## wurtzite gallium nitride [P6$_3$mc], phosphorus–cadmium complex (PN–CdGa), charge 0, spin 1/2, about Cs symmetry, nucleus: Ga with 3 N at 1.92 to 1.94 Å and 1 P at 2.22 Å, 2.22 Å from the atom with the most spin, mean of 2 alike
DD-PBE0 on HSE06 geometries results
remark: the isotropic part lacks core polarization
⁶⁹Ga isotropic hyperfine coupling: -50.1 MHz
Ga-69 dipolar hyperfine constant A$_{dip}$ (A∥ = A$_{iso}$ + 2A_dip): 1.61 MHz